First-principles data

Compound; Case; Method; Remark; Result
cluster of 2 Nb atoms on Cu(100); lowest form found, unreacted with the surface; r²SCAN+rVV10; this method missed its lab check; "energy per atom to break the cluster up completely into isolated adatoms on the surface 1.14 eV; E_detach (one atom to an isolated adatom) 2.29 eV; ΔE per atom relative to bulk metal 1.89 eV; Eb/n relative to isolated gas-phase atoms (positive = bound) 4.87 eV"
Ti2 adsorbed on single-layer 1T-PtSe2; lowest form found, including any reaction with the surface; PBEsol; "the same calculation in r2SCAN+rVV10 missed its lab check; an atom lies within the surface; it reacts with the surface, and a lower structure may well be missing"; "energy per atom to break the cluster up completely into isolated adatoms on the surface 0.25 eV; ΔE per atom relative to bulk metal -0.63 eV; Eb/n relative to isolated gas-phase atoms (positive = bound) 6.46 eV"
Pd_6 cluster on β-Si3N4(10-10) with 4.5 NH2 and 4.5 NH groups per nm²; lowest form found, unreacted with the surface; rev-vdW-DF2; "the same calculation in r2SCAN+rVV10 missed its lab check; may include a change of the surface itself; an atom lies within the surface"; "energy per atom to break the cluster up completely into isolated adatoms on the surface 0.86 eV; E_detach (one atom to an isolated adatom) 0.99 eV"
adsorbed antimony cluster of 6 atoms on single-layer MoTe2; lowest form found, unreacted with the surface; PBEsol; the same calculation in r2SCAN+rVV10 missed its lab check; "energy per atom to break the cluster up completely into isolated adatoms on the surface 2.07 eV; E_detach (one atom to an isolated adatom) 2.58 eV; Eb/n relative to isolated gas-phase atoms (positive = bound) 2.68 eV; dissociation energy into adsorbed 4-atom and 2-atom clusters 1.49 eV; dissociation energy into adsorbed 3-atom and 3-atom clusters 2.60 eV"
W_4 cluster on the bare (0001) surface of hexagonal La2O3; lowest form found, unreacted with the surface; rev-vdW-DF2; the same calculation in r2SCAN+rVV10 missed its lab check; "energy per atom to break the cluster up completely into isolated adatoms on the surface 2.60 eV; E_detach (one atom to an isolated adatom) 3.65 eV; ΔE per atom relative to bulk metal 3.25 eV; Eb/n relative to isolated gas-phase atoms (positive = bound) 5.48 eV; dissociation energy into adsorbed 2-atom and 2-atom clusters 4.22 eV"
a 6-atom Fe cluster on bare rutile TiO2(110); lowest form found, unreacted with the surface; r²SCAN+rVV10; "this method missed its lab check; depends on the slab's thickness"; "energy per atom to break the cluster up completely into isolated adatoms on the surface 0.59 eV; E_detach (one atom to an isolated adatom) 0.59 eV; ΔE per atom relative to bulk metal 1.47 eV; Eb/n relative to isolated gas-phase atoms (positive = bound) 3.42 eV; dissociation energy into adsorbed 4-atom and 2-atom clusters 0.98 eV; dissociation energy into adsorbed 3-atom and 3-atom clusters 1.18 eV"
a 4-atom Mg cluster on bare TaC(100); lowest form found, unreacted with the surface; PBEsol; the same calculation in r2SCAN+rVV10 missed its lab check; "energy per atom to break the cluster up completely into isolated adatoms on the surface 0.57 eV; E_detach (one atom to an isolated adatom) 0.89 eV; ΔE per atom relative to bulk metal -0.07 eV; Eb/n relative to isolated gas-phase atoms (positive = bound) 1.78 eV; dissociation energy into adsorbed 2-atom and 2-atom clusters 1.00 eV"
6-atom Fe cluster on the bare RuAl(110) surface; lowest form found, unreacted with the surface; PBEsol; "the same calculation in r2SCAN+rVV10 missed its lab check; its magnetic state differs between methods"; "energy per atom to break the cluster up completely into isolated adatoms on the surface 0.27 eV; E_detach (one atom to an isolated adatom) 0.46 eV; ΔE per atom relative to bulk metal 0.64 eV; Eb/n relative to isolated gas-phase atoms (positive = bound) 5.01 eV; dissociation energy into adsorbed 4-atom and 2-atom clusters 0.90 eV; dissociation energy into adsorbed 3-atom and 3-atom clusters 1.23 eV"
a 4-atom Ti cluster on bare Si(100), with buckled dimers (p(2×2)); lowest form found, unreacted with the surface; r²SCAN+rVV10; "this method missed its lab check; may include a change of the surface itself; an atom lies within the surface; the intact adatom is only metastable; a much lower form may have been missed; the flat form isn't level"; energy per atom to break the cluster up completely into isolated adatoms on the surface -0.12 eV
Co_5 cluster on low-cristobalite SiO2(101) with 4.9 single silanol groups per square nanometre; lowest form found, unreacted with the surface; rev-vdW-DF2; "the same calculation in r2SCAN+rVV10 missed its lab check; rests on an intact structure that is metastable against reacting with the surface"; "energy per atom to break the cluster up completely into isolated adatoms on the surface 2.04 eV; ΔE per atom relative to bulk metal 2.48 eV; Eb/n relative to isolated gas-phase atoms (positive = bound) 2.69 eV; dissociation energy into adsorbed 3-atom and 2-atom clusters 2.95 eV"
a 2-atom Mn cluster on Mo(110); lowest form found, unreacted with the surface; PBEsol; the same calculation in r2SCAN+rVV10 missed its lab check; "energy per atom to break the cluster up completely into isolated adatoms on the surface 0.19 eV; E_detach (one atom to an isolated adatom) 0.37 eV; Eb/n relative to isolated gas-phase atoms (positive = bound) 3.89 eV"
a 4-atom Nb cluster on Rh(111); lowest form found, unreacted with the surface; r²SCAN+rVV10; "this method missed its lab check; the slab's magnetism may be an artefact"; "energy per atom to break the cluster up completely into isolated adatoms on the surface -0.30 eV; E_detach (one atom to an isolated adatom) -0.44 eV; ΔE per atom relative to bulk metal 0.23 eV; Eb/n relative to isolated gas-phase atoms (positive = bound) 6.53 eV; dissociation energy into adsorbed 2-atom and 2-atom clusters -0.39 eV"
5-atom Nb cluster on the bare MgO(100) surface; lowest form found, unreacted with the surface; PBEsol; the same calculation in r2SCAN+rVV10 missed its lab check; "energy per atom to break the cluster up completely into isolated adatoms on the surface 3.38 eV; E_detach (one atom to an isolated adatom) 3.80 eV; ΔE per atom relative to bulk metal 2.59 eV; dissociation energy into adsorbed 3-atom and 2-atom clusters 4.47 eV"
Sb4 adsorbed on single-layer 1T-SnS2; lowest form found, unreacted with the surface; r²SCAN+rVV10; this method missed its lab check; "energy per atom to break the cluster up completely into isolated adatoms on the surface 1.59 eV; E_detach (one atom to an isolated adatom) 2.51 eV; Eb/n relative to isolated gas-phase atoms (positive = bound) 2.39 eV; dissociation energy into adsorbed 2-atom and 2-atom clusters 3.42 eV"
a 3-atom Mo cluster on bare GaAs(110); lowest form found, including any reaction with the surface; rev-vdW-DF2; "the same calculation in r2SCAN+rVV10 missed its lab check; may include a change of the surface itself; an atom lies within the surface; it reacts with the surface, and a lower structure may well be missing"; energy per atom to break the cluster up completely into isolated adatoms on the surface 0.76 eV
2-atom Ni cluster on the bare AlN(10-10) surface; lowest form found, unreacted with the surface; rev-vdW-DF2; the same calculation in r2SCAN+rVV10 missed its lab check; "energy per atom to break the cluster up completely into isolated adatoms on the surface 0.49 eV; E_detach (one atom to an isolated adatom) 0.98 eV"
cluster of 4 Mg atoms on Pt(111); lowest form found, unreacted with the surface; RPBE; the same calculation in r2SCAN+rVV10 missed its lab check; "energy per atom to break the cluster up completely into isolated adatoms on the surface -0.21 eV; E_detach (one atom to an isolated adatom) -0.41 eV; ΔE per atom relative to bulk metal -1.12 eV; Eb/n relative to isolated gas-phase atoms (positive = bound) 2.45 eV; dissociation energy into adsorbed 2-atom and 2-atom clusters -0.35 eV"
2-atom Sb cluster on the bare RuO2(110) surface; lowest form found, unreacted with the surface; PBEsol; "the same calculation in r2SCAN+rVV10 missed its lab check; the slab's magnetism may be an artefact"; "energy per atom to break the cluster up completely into isolated adatoms on the surface 0.36 eV; E_detach (one atom to an isolated adatom) 0.72 eV; Eb/n relative to isolated gas-phase atoms (positive = bound) 3.48 eV"
a 5-atom Zn cluster on Ag(111); lowest form found, unreacted with the surface; RPBE; the same calculation in r2SCAN+rVV10 missed its lab check; "energy per atom to break the cluster up completely into isolated adatoms on the surface 0.17 eV; E_detach (one atom to an isolated adatom) 0.34 eV; ΔE per atom relative to bulk metal 0.22 eV; Eb/n relative to isolated gas-phase atoms (positive = bound) 0.52 eV; dissociation energy into adsorbed 3-atom and 2-atom clusters 0.38 eV"
3-atom rhodium cluster supported on the bare (10-10) surface of wurtzite ZnO; lowest form found, unreacted with the surface; rev-vdW-DF2; "the same calculation in r2SCAN+rVV10 missed its lab check; the intact adatom is only metastable"; energy per atom to break the cluster up completely into isolated adatoms on the surface 1.22 eV
Co_5 on hydroxylated monoclinic HfO2(-111), terminal OH density 2.3 nm⁻², bridging OH density 2.3 nm⁻²; lowest form found, unreacted with the surface; PBEsol; the same calculation in r2SCAN+rVV10 missed its lab check; "energy per atom to break the cluster up completely into isolated adatoms on the surface 0.91 eV; E_detach (one atom to an isolated adatom) 1.51 eV; ΔE per atom relative to bulk metal 2.04 eV; Eb/n relative to isolated gas-phase atoms (positive = bound) 3.78 eV"
adsorbed Al_3 cluster on the clean (001) surface of C54-type TiSi2; lowest form found, unreacted with the surface; r²SCAN+rVV10; "this method missed its lab check; rests on an intact structure that is metastable against reacting with the surface; the thin slab distorts; the surface is metastable, as it has a lower form"; "energy per atom to break the cluster up completely into isolated adatoms on the surface 0.40 eV; E_detach (one atom to an isolated adatom) 0.56 eV"